DFT results

Formula & Space group & Case & Theory & Remark & Result \\
\hline
interstitial O at the Σ7 (321)[-111] symmetric tilt grain boundary in CsCl-type NiAl & - & 1.09 solute atoms per nm² & GGA-PBEsol & not checked against measurements & segregation energy from the same sort of site in bulk NiAl (negative if bound) at the most stable site -1.33 eV \\
InAs (space group F-43m) doped with 2.8×10²⁰ cm⁻³ Ge occupying 1.56% of the In sublattice & - & periodically arranged neutral dopants, cell fixed to the undoped r2SCAN+rVV10 one & r²SCAN & not checked against measurements & shift of the Fermi level relative to the conduction band edge due to spin-orbit coupling (rigid-band undoped host, same electron count) -0.001 eV \\
the gas-phase protolysis Cu(dmap)2 + HCl → Cu(dmap)Cl + Hdmap & - & Hdmap: 1-dimethylamino-2-propanol, dmap: 1-dimethylamino-2-propoxide & r²SCAN-D4//ωB97X-D3(BJ) & the same calculation in ωB97M-V missed its lab check on transition metals' reaction enthalpies & ΔH of reaction at 298 K -6.8 kJ/mol \\
electron-impact fragmentation of Si₃H₈ gas into the cation SiH(SiH₃)₂⁺ and the atomic anion H⁻ & - & - & B2GP-PLYP-D3(BJ)//ωB97X-D3(BJ) & not checked against measurements & Eth (thermochemical, 0 K) 10.37 eV \\
Ni₃Al & Pm-3m & chlorine trapped by the aluminum vacancy, nearest neighbors of Cl: 12 Ni & r²SCAN & run without spin, though r2SCAN would give the crystal moments & Cl vibrational energy ħω (lowest of three modes, frozen host lattice) 19 meV; intermediate ħω of the three localized Cl modes in a rigid host lattice 19 meV; ħω_max of the three Cl modes (fixed host) 21 meV \\
β-Si₃N₄ & P6₃/m & substitutional gold on the silicon site, energetically preferred configuration in each charge state & DD-r²SCAN & not checked against measurements & charge-state -3 relaxation volume, Fermi level pinned to the valence band edge 14.5 Å3; trace of the relaxation volume tensor for q = -3, EF at the CBM 7.7 Å3; dE_f/dε_∥ ((001) biaxial strain, tension positive, charge state -3, EF = E_VBM) -346 meV/%; dE_f/dε for uniaxial stress ∥ [100] (ε > 0 in tension, q = -3, EF = E_VBM, min. over orientations) -195 meV/%; formation energy change per unit tensile strain under [100] uniaxial stress, highest value over orientations, q = -3, EF at the valence band maximum 22 meV/% \\
gas-phase dissociative ionization e⁻ + MgCl(NHMe) → MgCl + NHMe⁺ (rearranged) + 2 e⁻ & - & - & B2GP-PLYP-D3(BJ)//ωB97X-D3(BJ) & not checked against measurements & Eth (thermochemical, 0 K) 9.05 eV \\
elementary step CH₃CHO* + O* → CH₃CO* + OH* on W(110) & - & - & harmonic transition-state theory on RPBE//rev-vdW-DF2 & - & log₁₀(k1/s⁻¹), forward step, per site with θ = 1 for each adsorbed reactant, T = 200 °C -3.0; log₁₀(k1/s⁻¹), forward step, per site with θ = 1 for each adsorbed reactant, T = 300 °C -0.2; log₁₀(k1/s⁻¹), forward step, per site with θ = 1 for each adsorbed reactant, T = 400 °C 1.8; log10(k_rev/s⁻¹) at 300 °C, per site at unit coverages 5.0 \\